{"formula": "Cm4TiO4Se4", "sg": "C2/m", "xc": "r²SCAN", "abs(ms) on Cm (SOC) [μB]": 6.16}
{"formula": "Sr2RhAg3Sn4", "sg": "#115", "xc": "r²SCAN", "volume-normalised absorption cross-section of a small spherical particle in water over 400–700 nm [μm²/μm³]": 28, "volume-normalised absorption cross-section of a small spherical particle in water over 700–1350 nm [μm²/μm³]": 4.8}
{"formula": "tellurium disulfide", "sg": "#5", "xc": "r2SCAN+rVV10", "energy separation ΔE to the next valence band [eV]": 0.93}
{"formula": "FeTi6N4", "sg": "#63", "xc": "r²SCAN", "Drude plasma frequency [eV]": 3.23, "rms Fermi velocity ⟨v_F²⟩^(1/2) [×10⁵ m/s]": 3.24, "product of electrical resistivity ρ and carrier mean free path λ [×10⁻¹⁶ Ω m²]": 16.2, "lowest free-carrier plasma energy [eV]": 2.76, "highest plasma frequency ωp in any direction [eV]": 3.53, "resistivity scaling figure of merit ρλ for the best axis [×10⁻¹⁶ Ω m²]": 14.0}
{"formula": "Hg(SeH)Br", "sg": "#8", "xc": "r2SCAN+rVV10", "Bader partial charge averaged over Hg sites [e]": 0.54, "Bader partial charge averaged over H sites [e]": 0.01, "Bader partial charge averaged over Se sites [e]": -0.10, "Bader partial charge averaged over Br sites [e]": -0.45}
{"formula": "NaFeS2", "sg": "#12", "xc": "r2SCAN+rVV10 shifted to the HSE06 gap", "refractive index (589 nm, nearly ⊥ ab plane)": 2.41, "refractive index at 589 nm in a direction 4° from the a axis": 2.61, "index of refraction along b at a wavelength of 589 nm": 2.86}
{"formula": "Na6PdP2", "sg": "#166", "xc": "r2SCAN with spin–orbit coupling", "SOC-induced valence-band spin splitting [meV]": 0.00, "valence-band spin-splitting coefficient α [eV Å]": 0.00, "CB spin splitting [meV]": 0.00, "conduction band spin splitting parameter αc [eV Å]": 0.00}
{"formula": "VMoPd4", "sg": "P4/mmm", "xc": "r²SCAN", "Bader partial charge averaged over V sites [e]": 1.08, "Bader partial charge averaged over Mo sites [e]": 0.74, "Bader partial charge averaged over Pd sites [e]": -0.45}
{"formula": "CuMnPdO4", "sg": "#74", "xc": "HSE06", "maximum absolute site-projected moment within Mn spheres [μB]": 3.42}
{"formula": "TiVIrAl", "sg": "#216", "xc": "r²SCAN", "11 component of the elastic stiffness tensor in Voigt notation [GPa]": 318, "12 component of the elastic stiffness tensor in Voigt notation [GPa]": 131, "44 component of the elastic stiffness tensor in Voigt notation [GPa]": 141}
{"formula": "NiAgZn2", "sg": "P4/mmm", "xc": "r²SCAN", "magnetic moment at the Ni site [μB]": 0.26}
{"formula": "La2RuGe3", "sg": "Fmmm", "xc": "r²SCAN", "5d-projected local density of states at the Fermi level per eV per lanthanum atom": 0.60, "4f-projected local density of states at the Fermi level per eV per lanthanum atom": 0.089, "4d-projected local density of states at the Fermi level per eV per ruthenium atom": 1.17, "4s-projected local density of states at the Fermi level per eV per germanium atom": 0.012, "4p-projected local density of states at the Fermi level per eV per germanium atom": 0.37}
{"formula": "Ca2Ni6GeC", "sg": "#166", "xc": "r²SCAN", "calculated electronic band gap [eV]": 0.0}
{"formula": "NiCu5Ge2", "sg": "#55", "xc": "r²SCAN", "Bader partial charge averaged over Ni sites [e]": -0.10, "Bader partial charge averaged over Cu sites [e]": 0.04, "Bader partial charge averaged over Ge sites [e]": -0.06}
{"formula": "Ag3CrF7", "sg": "#8", "xc": "HSE06", "maximum absolute site-projected moment within Cr spheres [μB]": 2.40, "maximum absolute site-projected moment within Ag spheres [μB]": 0.30, "maximum absolute site-projected moment within F spheres [μB]": 0.22}
{"formula": "RbMgPuSe3", "sg": "#63", "xc": "r2SCAN+rVV10", "size of the spin moment per plutonium atom with spin-orbit interaction included [μB]": 4.66}
{"formula": "Ca2TiPt4Ga3", "sg": "#115", "xc": "r²SCAN", "Bader partial charge averaged over Ca sites [e]": 1.44, "Bader partial charge averaged over Ti sites [e]": 1.45, "Bader partial charge averaged over Pt sites [e]": -1.35, "Bader partial charge averaged over Ga sites [e]": 0.36}
{"formula": "LaAs3O9", "sg": "#63", "xc": "r²SCAN", "Bader partial charge averaged over La sites [e]": 2.30, "Bader partial charge averaged over As sites [e]": 2.91, "Bader partial charge averaged over O sites [e]": -1.23}
{"formula": "Sc2W2C3", "sg": "C2/m", "xc": "r²SCAN", "W–C nearest-neighbor distance [Å]": 2.03, "Sc–C nearest-neighbor distance [Å]": 2.29}
{"formula": "La2Al2Ge2C", "sg": "#12", "xc": "r²SCAN", "Bader partial charge averaged over La sites [e]": 1.59, "Bader partial charge averaged over Al sites [e]": 1.90, "Bader partial charge averaged over Ge sites [e]": -2.22, "Bader partial charge averaged over C sites [e]": -2.56}
{"formula": "La8NiAg2", "sg": "#12", "xc": "r²SCAN", "electric field gradient Vzz at Ni [×10²¹ V/m²]": 1.20, "(Vxx − Vyy)/Vzz at the Ni site": 0.46, "abs(CQ) for Ni [MHz]": 4.68, "highest nuclear quadrupole resonance frequency of nickel [MHz]": 2.42, "electric field gradient Vzz at Ag [×10²¹ V/m²]": 7.99, "(Vxx − Vyy)/Vzz at the Ag site": 0.39}
{"formula": "FrLiZnS2", "sg": "#119", "xc": "r²SCAN", "ab-plane hole mass [m_0]": 1.7, "effective hole mass along the crystallographic c axis [m_0]": 3.0}
{"formula": "LiPbInCl6", "sg": "#163", "xc": "r2SCAN+rVV10 shifted to the HSE06 gap", "photon energy at which the direct absorption coefficient reaches 1 μm⁻¹ [eV]": 4.25, "calculated absorption onset energy minus bandgap [eV]": 0.14, "photon energy at which the direct absorption coefficient reaches 10 μm⁻¹ [eV]": 4.41, "direct absorption coefficient at 589 nm [per μm]": 0.00, "photovoltaic efficiency limit of a 0.5 μm film from direct optical transitions [%]": 0.0}
{"formula": "NbV2Ir3", "sg": "#123", "xc": "r²SCAN", "Nb 4d PDOS per atom integrated over occupied states": 4.2, "centre of gravity of the occupied Nb 4d states with respect to the Fermi energy [eV]": -2.66, "V 3d PDOS per atom integrated over occupied states": 3.8, "centre of gravity of the occupied V 3d states with respect to the Fermi energy [eV]": -2.44, "Ir 5d PDOS per atom integrated over occupied states": 7.9, "centre of gravity of the occupied Ir 5d states with respect to the Fermi energy [eV]": -3.54}